Computed values

- acetone adsorbed on bare W(110), molecularly adsorbed at 0.88 per nm²: rev-vdW-DF2 min. d(C–W), adsorbate C to surface W 2.19 Å